transition-state theory on r²SCAN+rVV10 run on Ru (101̄0), bare, reaction Hf(NMe2)4 → Hf(NMe2)3* + NMe2* (Hf(NMe2)4 = tetrakis(dimethylamido)hafnium) at a full inhibitor layer of aniline (bound by aniline → C6H6N* + ½ H2; 3.3 per nm²), surface cell area 0.92 nm², p = 10 Pa (remark: not checked against measurements; crowded by its periodic images; r2SCAN+rVV10's magnetism here may be an artefact; the inhibitors move aside, over an unknown barrier; with estimated vibrations) finished: log10 of the prefactor of the reaction from the adsorbed state in s⁻¹ at 250 °C = 8.4, log k (base 10, k in s⁻¹) for the surface reaction from the adsorbed state at 250 °C = -17.7
transition-state theory on r²SCAN+rVV10 run on Cu (111), bare, reaction [C4H9S]* + Si(OH)(OtBu)3 → OH* + [C4H9S]Si(OtBu)3 (Si(OH)(OtBu)3 = tris(tert-butoxy)(hydroxy)silane) at a full inhibitor layer of butanethiol (bound by BuSH → C4H9S* + ½ H2; 6.1 per nm²), less one molecule per cell,, surface cell area 1.48 nm², p = 10 Pa (remark: not checked against measurements; a surface atom is drawn up, over an unknown barrier; an inhibitor lifts off the surface, over an unknown barrier; from a constrained structure, not a true saddle; with estimated vibrations) finished: log10 of the prefactor of the reaction from the adsorbed state in s⁻¹ at 250 °C = 14.1, log k (base 10, k in s⁻¹) for the surface reaction from the adsorbed state at 250 °C = -24.0
transition-state theory on r²SCAN+rVV10 run on a-SiO₂ with an OH site density of 4.1 sites/nm², reaction O-[C3H9Si]* + Ru(acac)3 → O-Ru(acac)2* + [C3H9Si]acac (Ru(acac)3 = tris(acetylacetonato)ruthenium) at a full inhibitor layer of (dimethylamino)trimethylsilane (bound by SiMe3(NMe2) + H* → SiC3H9* + C2H7N; 2.8 per nm²), less one molecule per cell,, surface cell area 1.45 nm², p = 10 Pa (remark: not checked against measurements; a higher saddle may lie on the way; crowded by its periodic images; one patch of a glass that a learned potential made; the slab has a lower form; with estimated vibrations) finished: log10 of the prefactor of the reaction from the adsorbed state in s⁻¹ at 250 °C = 11.0, log k (base 10, k in s⁻¹) for the surface reaction from the adsorbed state at 250 °C = -21.1
transition-state theory on r²SCAN+rVV10 run on W (110), bare, reaction Ru(EtCp)2 → Ru(EtCp)* + EtCp* (Ru(EtCp)2 = bis(ethylcyclopentadienyl)ruthenium) at a full inhibitor layer of aniline (bound by aniline → C6H6N* + ½ H2; 2.7 per nm²), surface cell area 1.48 nm², p = 10 Pa (remark: not checked against measurements; a structure isn't fully relaxed; from a constrained structure, not a true saddle; with estimated vibrations) finished: log10 of the prefactor of the reaction from the adsorbed state in s⁻¹ at 250 °C = 12.6, log k (base 10, k in s⁻¹) for the surface reaction from the adsorbed state at 250 °C = -33.3
transition-state theory on r²SCAN+rVV10 run on clean TiN (100) facet, reaction RuO4 → RuO3* + O* at a full inhibitor layer of methanesulfonic acid (bound by MeSO3H → CH3SO3* + ½ H2; 5.6 per nm²), surface cell area 1.78 nm², p = 10 Pa (remark: not checked against measurements; from a constrained structure, not a true saddle; its electronic state is in doubt; the adsorbed precursor is ionized, so this holds only at about one per cell; with estimated vibrations) finished: log10 of the prefactor of the reaction from the adsorbed state in s⁻¹ at 250 °C = 10.8, log k (base 10, k in s⁻¹) for the surface reaction from the adsorbed state at 250 °C = -27.4
transition-state theory on r²SCAN+rVV10 run on Mo (110), bare, reaction [C4H9S]* + Al(iBu)3 → iBu* + [C4H9S]Al(iBu)2 (Al(iBu)3 = triisobutylaluminium) at a full inhibitor layer of butanethiol (bound by BuSH → C4H9S* + ½ H2; 5.9 per nm²), surface cell area 1.54 nm², p = 10 Pa (remark: not checked against measurements; an inhibitor lifts off the surface, over an unknown barrier; from a constrained structure, not a true saddle; with estimated vibrations) finished: log10 of the prefactor of the reaction from the adsorbed state in s⁻¹ at 250 °C = 11.9, log k (base 10, k in s⁻¹) for the surface reaction from the adsorbed state at 250 °C = -49.8
transition-state theory on r²SCAN+rVV10 run on amorphous Si₃N₄ slab terminated by F (4.3 per nm²) and NH (4.3 per nm²), reaction F* + Hf(OtBu)4 → OtBu* + HfF(OtBu)3 (Hf(OtBu)4 = tetrakis(tert-butoxo)hafnium), surface cell area 1.16 nm², p = 10 Pa (remark: this method missed its lab check on sticking probabilities; crowded by its periodic images; its edge-sharing tetrahedra may be unusually reactive; one patch of a glass that a learned potential made; the slab has a lower form; with estimated vibrations) finished: log10 of the prefactor of the reaction from the adsorbed state in s⁻¹ at 250 °C = 11.3, log k (base 10, k in s⁻¹) for the surface reaction from the adsorbed state at 250 °C = -0.2
transition-state theory on r²SCAN+rVV10 run on amorphous HfO2 with 6.7 OH per nm², reaction HfCl4 → HfCl3* + Cl* at a full inhibitor layer of CF3C2H4SH (bound by CF3C2H4SH + OH* → C3H4SF3* + H2O; 3.3 per nm²), 1.19 nm² cell, gas at 10 Pa (remark: not checked against measurements; from a constrained structure, not a true saddle; one patch of a glass that a learned potential made; the top may be a constrained point on the way into the layer; with estimated vibrations) finished: log10 of the prefactor of the reaction from the adsorbed state in s⁻¹ at 250 °C = 12.7, log k (base 10, k in s⁻¹) for the surface reaction from the adsorbed state at 250 °C = 5.8